Computed values

Q: What does DFT (PBEsol) give for tetragonal HfPt$_{2}$Au (I4/mmm) ((001)-plane biaxial strain: +1%)?
A: The V/N is 16.5 Å3/atom.

Task: estimate the DFT (PBEsol) result for tetragonal FeNi$_{3}$Al$_{4}$ (P4/mmm) (+2.4% biaxial strain in (100), no Poisson relaxation) (remark: without LO-TO splitting).
Answer: highest Γ-point phonon frequency 338 1/cm

Q: What does HSEsol+SOC give for tetragonal YCu$_{3}$P (I4mm) (lattice parameters set to YRh$_{3}$P values)?
A: The density of electronic states g(E) within roughly 0.2 eV on either side of the Fermi level is 0.288 states/eV per atom.

Q: What does HSEsol give for triclinic AuBiW$_{2}$O$_{8}$ (P$\bar{1}$)?
A: The minimum optical phonon frequency ω$_{min}$ at the Γ point (imaginary modes negative) is -38.76 1/cm.

Q: What does HSE06 hybrid DFT give for trigonal Ag$_{2}$HfP$_{2}$ (P$\bar{3}$m1)?
A: The V/N is 18.4 Å3/atom.

Q: What does PET-OMAD-S (machine-learned potential) give for monoclinic ordered Ba$_{5}$Sb$_{0.5}$P$_{3.5}$ (C2)?
A: The V/N is 32.6 Å3/atom.

Task: estimate the HSE06 hybrid DFT result for tetragonal ZrTiSb (P4/nmm).
Answer: formation energy per atom -0.77 eV per atom

Task: estimate the MS2 result for trigonal LiRuF$_{6}$ (P312) (+2.4% biaxial strain in (0001), no Poisson relaxation).
Answer: magnetic moment per atom 0.38 Bohr magnetons per atom

Task: estimate the HSE06 hybrid DFT result for tetragonal ordered Hf$_{5}$Zn$_{0.5}$Cd$_{0.5}$ (I4/mmm).
Answer: V/N 22.0 Å3/atom

Task: estimate the r²SCAN0 result for chalcopyrite CuGaTe$_{2}$.
Answer: calculated electronic band gap 2.32 eV
Experimentally, it has a band gap of 1.18 eV (chalcopyrite).

Q: What does HSE06 hybrid DFT give for orthorhombic La$_{2}$Ag$_{4}$Zn$_{3}$In (Amm2) (remark: doubtful: the cell and its end members may not have kept one structure)?
A: The ΔH$_{mix}$ relative to LaAg$_{2}$Zn$_{2}$ (I4/mmm) and LaAg$_{2}$In$_{2}$ (I4/mmm) is 0.376 meV atom⁻¹.

Task: estimate the DFT (PBEsol) result for hexagonal CuAl$_{2}$Si (P6$_{3}$/mmc).
Answer: formation energy per atom 0.13 eV per atom